* CuGa2GeN4 [P-6m2]: PET-MAD-S 1.6 (machine-learned potential) stiffness matrix element C44 70.24 GPa